Computed values

interstitial Cl atom in the subsurface layers of the Al/Co-terminated CoAl(110) slab, 1.5 Cl atoms/nm², most stable site 2.15 to 4.3 Å deep; rev-vdW-DF2 (remark: magnetic, but relaxed without spin); lowest of the three Cl normal-mode frequencies in a rigid host 182 cm⁻¹; wavenumber ν̃ of the second highest of three localised chlorine vibrations in a static lattice 339 cm⁻¹; wavenumber ν̃ of the highest of three localised chlorine vibrations in a static lattice 428 cm⁻¹